| compound | case | theory | remark | mean initial-state O 1s binding-energy shift (relative to the same atoms without the defect) [eV] |
|---|---|---|---|---|
| amorphous indium-zinc oxide (1:3 In:Zn) | 12 O atoms (those within 4 Å of the defect) at an O vacancy holding one H (charge -1; as H on metal; the missing O was bonded to 2 In and 2 Zn; nearest metals Zn at 2.1 Å, In at 2.2 Å, In at 2.3 Å, Zn at 2.8 Å and Zn at 3.0 Å) | r2SCAN | not checked against measurements; a learned potential made the glass; it may ionize in a larger cell; metals trap two of the electrons, and in HSE06 such forms are almost never as stable as charge +1; without the cell's charged background, about 0.2 eV higher per unit of positive charge | -0.03 |
| amorphous indium-zinc oxide (1:5 In:Zn) | 11 non-hydroxyl O atoms (those within 4 Å of the defect) at interstitial H (charge -1; as a hydroxyl; nearest metals Zn at 2.4 Å, Zn at 2.5 Å, Zn at 2.7 Å, Zn at 2.8 Å and Zn at 2.8 Å) | r2SCAN | not checked against measurements; a learned potential made the glass; it may ionize in a larger cell; metals trap two of the electrons, and in HSE06 such forms are almost never as stable as charge +1; without the cell's charged background, about 0.2 eV higher per unit of positive charge | -0.09 |